* Nb2Se3Te in P3m1, Bi at the Se position (Bi(Se)) (site 3 of 3), 16.7% Bi: PBE+D3(BJ) (remark: doubtful: the average over energy may be far from the value at the Fermi level itself, and can even change the other way) density of states within about 0.4 eV of the Fermi level 0.729 states/eV per atom
* Al2CNTi4 in P-3m1, Ga at the Al position (Ga(Al)), 25% Ga: optB88-vdW density of states within about 0.4 eV of the Fermi level 0.420 states/eV per atom
* Al4C4Th in I4/m, neutral vacancy on the Al sublattice (V(Al)), 27-atom cell: DFT-r2SCAN density of states within about 0.4 eV of the Fermi level 0.384 states/eV per atom
* Al2Cu2Ni3Rh in Fmm2: DFT-PBEsol density of states within about 0.4 eV of the Fermi level 0.694 states/eV per atom, energy of mixing from Ni2CuAl and Rh2CuAl in the Pmm2 structure 20.90 meV/atom